short-circuit capacitor model of (001) Hf₀.₅Zr₀.₅O₂ in the monoclinic P21/c structure, contacted on both sides by TiN(111) with N termination, 8 cation planes thick, ordered alloy, clamped to the polar phase's lattice, twofold axis a along the polar phase's long axis, rock-salt TiN strained to fit the film, abrupt single-domain model, at the narrower of its two interfaces | r2SCAN+rVV10 (remark: not checked against measurements; an electrode reconstructed; the film reconstructed here) | density of atomic contacts across the interface between film-side Hf and electrode-side Ti: 8.8 per nm² | minimum Hf(film)–Ti(electrode) interatomic distance d_min: 2.98 Å | average Hf(film)–Ti(electrode) contact distance: 3.49 Å | density of atomic contacts across the interface between film-side Zr and electrode-side Ti: 2.5 per nm² | minimum Zr(film)–Ti(electrode) interatomic distance d_min: 3.16 Å | average Zr(film)–Ti(electrode) contact distance: 3.42 Å
bare Al(111) surface, ordered monolayer of the sulfonic acid C18H38O3S (R-SO3H → RSO3* + ½ H2, R = octadecyl), 4.15 molecules per nm², 2 per cell | BEEF-vdW on rev-vdW-DF2 geometries (remark: not checked against measurements) | work function of the surface without the monolayer: 4.27 eV
hexagonal Ru (#194), pair of Si atoms, each substituting for Ru,, 96-site supercell, 2.92 Å apart, on lattice sites 2.71 Å apart, sharing 4 host neighbours | DFT (r2SCAN) (remark: this method missed its lab check on indium's pairs in Cu and Ag; the interaction reaches far, so further shells and periodic images may matter) | pair binding energy (positive when binding is favorable): -0.145 eV
otherwise saturated H/Si(001)-(2×1) surface, reaction Ge2H5* + H* → GeH2* + GeH4(g) (elimination from an adsorbed fragment; the group's GeH3 leaves with the other site's H, and its Ge atom bonds to that site) at the two atoms of one dimer (Ge-Ge2H5 and Ge-H), 2.36 nm² cell | transition-state theory on rev-vdW-DF2//r2SCAN+rVV10 (remark: not checked against measurements; this method's largest rise lies between other states) | log_10 of the elementary rate constant k in s⁻¹ for passage over the barrier at T = 400 °C: -0.4 | log_10 of the elementary rate constant k in s⁻¹ for passage over the barrier at T = 600 °C: 3.1 | log_10 of the elementary rate constant k in s⁻¹ for passage over the barrier at T = 800 °C: 5.2 | log_10 of the elementary rate constant k in s⁻¹ for passage over the barrier at T = 1000 °C: 6.7
otherwise Cl-saturated Ge(001)(2×1), reaction SiCl4(g) → SiCl3* + Cl* (dissociative adsorption) at the two atoms of one dimer (bare Ge and bare Ge), 2.56 nm² cell | HSE06-D3(BJ)//r2SCAN+rVV10 with a ωB97M-V cluster correction (remark: not checked against measurements) | E_ads before reaction (negative = bound): -0.76 eV | reaction energy ΔE, separated reactants → product: -1.40 eV
θ-Al₂O₃, Coᵢ migration, path: the lowest for long-range travel along one line, charge 0 | hybrid DFT (HSE06) (remark: a rival form or path lies close; the supercell may bias an open shell's anisotropy; not checked against measurements) | lowest principal value of the elastic dipole difference, saddle point minus orientation-averaged ground state (positive = expansive): -3.1 eV | intermediate principal value of the saddle-point elastic dipole tensor relative to the orientation-averaged ground state (positive = expansive): -1.5 eV | max. principal value of the migration dipole tensor, transition state minus orientational average of the ground state (> 0 for expansion): 5.9 eV
oxidation of the Si-Ge bond in the SiGe cluster model SiF₃-Ge(SiH₃)₃ by aqueous peracetic acid, 3 further explicit waters, etchant at 1 mol/L, multistep oxidation | ωB97M-V/SMD//B3LYP-D4 (remark: this method missed its lab check; ωB97M-V's barriers for Ge and SiGe are far above those from measured etch rates) | ΔG‡(25 °C, largest rise from reactants or any earlier minimum): 40.7 kJ mol⁻¹ | per-bond log10 TST rate (rate in s⁻¹) for 1 M etchant at T = 25 °C: 5.7 | log_10 of the second-order transition-state theory rate constant per bond in M⁻¹ s⁻¹ (25 °C, dilute limit): 5.7
diamond(111), with one H on each top C atom, after replacing 9.1 H per nm² by F, reaction H(surface) + HF(g) → F(surface) + H2(g), 0.88 nm² cell | rev-vdW-DF2//r2SCAN+rVV10 (remark: r2SCAN+rVV10 missed its lab check on metals) | average ΔE of reaction over the coverage range from zero to the present coverage: 0.80 eV | coverage-averaged reaction energy, 4.6 nm⁻² → this coverage: 0.96 eV